Simulation summary

Within PBE0-D3(BJ)/SMD//B3LYP-D4 with no outer waters, the aqueous conversion of [Ru(NH3)6(H2O)]⁴⁺ (capped trigonal prismatic, singlet) to [Ru(NH3)6]⁴⁺ (octahedral, triplet) (balanced by liquid water) (remark: not checked against measurements) is found to have a ΔG° at 25 °C of -5.3 kJ mol⁻¹. CrSi2 (P6222) (C40 structure, in shear on (11-21) along [1-100], other stresses relaxed) was studied in r2SCAN meta-GGA, where its true shear stress τ at γ = 1.4% equals 2.62 GPa, its true shear stress τ at γ = 3.5% equals 6.49 GPa, its true shear stress τ at γ = 7% equals 12.5 GPa, its true shear stress τ at γ = 10.5% equals 17.8 GPa, its true shear stress τ at γ = 14% equals 21.9 GPa and its true shear stress τ at γ = 17.5% equals 24.7 GPa. the surface reaction SiH2I2(ads) → SiH2I(ads) + I(ads) on Co/Si-terminated CoSi(100) initially covered with CO at 3.4 per nm² (1.17 nm² of surface per periodic cell) was studied in r²SCAN+rVV10//rev-vdW-DF2 (remark: the same calculation in rev-vdW-DF2 missed its lab check on clean surfaces' barriers; the slab's lower magnetic state isn't used), where its Ea,rev (from separately adsorbed products) equals 1.35 eV, its ETS relative to the gas-phase reactant equals -2.13 eV and its ΔΔE_TS (covered − clean, each vs. gas phase) equals 0.46 eV. Within PBEsol ΔSCF on r²SCAN+rVV10 geometries, a C atom (bonded to 3 H and C; one of 2 alike) of intact adsorbed Ru(EtCp)2 on bare, unpassivated (10-10) AlN (θ = 0.59 nm⁻²) (remark: its lab check passed, but had no case like this; partly dissociated, with a bond stretched by over 18%) is found to have a binding energy Eb of the carbon 1s level with respect to the vacuum level of the surface without adsorbates (calibrated to one measured line) of 290.32 eV. Ge-doped InSb (F-43m, 9.0×10²⁰ cm⁻³, 6.25% of In sites substituted) (neutral dopant superlattice, r2SCAN+rVV10 cell parameters of the undoped host) was studied in r2SCAN meta-GGA (remark: the same calculation in HSE06 missed its lab check), where its optical effective mass change with SOC relative to the value without SOC (undoped host, rigid bands, equal electron count) equals 1 %. Within HSE06 hybrid DFT, diffusion of interstitial carbon in α-aluminium oxide (path: the lowest for long-range travel, charge +4) (remark: depends on the cell's size; a rival form or path lies close; not checked against measurements) is found to have a lowest principal value of the elastic dipole difference, saddle point minus orientation-averaged ground state (positive = expansive) of -7.8 eV, an intermediate principal component of the activation elastic dipole, saddle point minus orientation-averaged ground state (positive if it expands the crystal) of 6.0 eV and a ΔP_max, largest principal elastic dipole of the transition state after subtracting the orientation-averaged ground-state dipole (positive for dilatation of the crystal) of 22.6 eV. Within r²SCAN+rVV10 on r²SCAN geometries, an extra Ni atom in borophosphosilicate glass with three B and two P to 14 Si (mean over cells' lowest sites) (remark: not checked against measurements; the glass is a bond-switching model) is found to have a (+2/+1) level relative to the valence band maximum of 1.41 eV, a (+1/0) level relative to the valence band maximum of 3.83 eV and a (0/-1) level relative to the valence band maximum of 3.92 eV. Al(C2H5)2Cl on Al/Cu-terminated θ-CuAl2(101) was studied in RPBE//rev-vdW-DF2 (remark: the same calculation in rev-vdW-DF2 missed its lab check), where its ΔE_ads (negative for stable adsorption) equals -0.39 eV and its reaction energy to form it from solid aluminum and gaseous CH4, HCl and H2 equals 1.74 eV.